| crystal | symmetry | case | theory | calculated electronic band gap [eV] |
|---|---|---|---|---|
| trigonal Ru<sub>5</sub>RhPt<sub>2</sub> | P3m1 | - | r²SCAN+SOC | 0.0 |
| (10-10)-oriented trigonal PdNi<sub>2</sub> surface | P-3m1 | 9.0 Å film | DFT-HSE06 | 0.0 |
| (0001)-oriented hexagonal MgGa<sub>2</sub> surface | P6<sub>3</sub>/mmc | 13.6 Å film | DFT-HSE06 | 0.0 |
| (100)-oriented tetragonal CaZrP surface | P4/nmm | 10.2 Å film | mBEEF | 0.0 |
| (001)-oriented clinopyroxene CaFeGe<sub>2</sub>O<sub>6</sub> surface | - | 5.2 Å film | DFT-HSE06 | 3.0 |
| orthorhombic CdGaNO | Pca2<sub>1</sub> | - | DFT-HSE06 | 1.7 |
| SrAuAg | Pnma | (110) surface, 6.0 Å film | DFT-HSE06 | 0.0 |
| cubic Cu<sub>3</sub>IrIn<sub>8</sub> | Pm-3m | - | DFT-HSE06 | 0.0 |